{"formula": "reaction MoF5(g) + 5/2 H2(g) → Mo(s) + 5 HF(g)", "xc": "ωB97M(2) with measured sublimation enthalpies", "remark": "the same calculation in ωB97M-V missed its lab check", "heat of reaction at 298 K (ΔH) [eV]": -0.44}